compound  symmetry  functional  result
Rb2Ce2ZrSe6  C2/m  r2SCAN+rVV10 shifted to the HSE06 gap  refractive index along c* at a wavelength of 589 nm 2.09; real part of the refractive index for E ∥ a at 589 nm 2.28; b-axis refractive index at 589 nm 2.29
Ra2SrUO6  P21/c  r2SCAN shifted to the HSE06 gap with spin–orbit coupling  b-axis refractive index at 589 nm 1.96; n (λ = 589 nm, E at 46° to c) 1.96; index of refraction at 11° to the a-axis for a wavelength of 589 nm 1.97
C11H14Ag2I3NS2  P-1  r2SCAN+rVV10 shifted to the HSE06 gap  index of refraction at 30° to the a-axis for a wavelength of 589 nm 1.90; n (λ = 589 nm, E at 44° to c) 2.08; principal refractive index at 589 nm (42° from b) 2.22
CuNb3O8  P21/c, No. 14  r2SCAN shifted to the HSE06 gap  RI at 589 nm (almost normal to the bc plane) 2.93; n (λ = 589 nm, E at 7° to c) 3.23; b-axis refractive index at 589 nm 3.19